According to DFT (PBEsol), a sheet of SnHfS2Se2 (remark: doubtful) has a work function of 6.23 eV. At the DFT (r2SCAN) level, an atomically thin sheet of WVTe4 (remark: doubtful) shows a work function of 4.90 eV. According to DFT (PBE), an atomically thin sheet of HfZrSe2Te2 (uniaxially strained by +1% along a shortest lattice vector) has a work function of 4.98 eV. According to DFT (LDA), an atomically thin sheet of ReMoO6 (remark: doubtful) has a work function of 6.36 eV. According to vdW-DF-cx, a sheet of HfZrBi2Br2 has a work function of 4.40 eV. According to DFT (LDA), an atomically thin sheet of Hf2MoSnS8 (remark: doubtful) has a work function of 6.02 eV. According to DFT (r2SCAN), an atomically thin sheet of WHfS4 (at the lattice parameters of WMoS4) has a work function of 6.04 eV. At the DFT (r2SCAN) level, an atomically thin sheet of ReSSe (remark: doubtful) shows a work function of 4.47 eV. According to DFT (PBEsol), an atomically thin sheet of Mo2Ta2Se3Te5 (at the lattice parameters of Mo2V2Se3Te5) (remark: doubtful) has a work function of 4.62 eV. According to optB86b-vdW, a sheet of WMo2ReSe8 (on the lattice of WMo2ReS8) has a work function of 4.10 eV. According to BLYP, a sheet of WSnS4 has a work function of 5.37 eV. At the DFT (LDA) level, an atomically thin sheet of VHfS2Se2 (biaxial strain ε∥ = +0.5%) shows a work function of 5.81 eV. According to DFT (PBEsol), an atomically thin sheet of ScTaSe2Te2 has a work function of 5.09 eV. At the rSCAN level, an atomically thin sheet of ordered ReTe1.5S0.5 (remark: doubtful) shows a work function of 4.39 eV. According to DFT (PBE), an atomically thin sheet of Hf2Sn2TeS3Se4 (biaxial strain ε∥ = -1%) has a work function of 5.79 eV. According to vdW-DF-cx, an atomically thin sheet of ZrSeTe has a work function of 4.90 eV.